DFT results

DFT-LDA gives L10 PdCu an energy relative to the CsCl type structure of 1.16 meV/atom.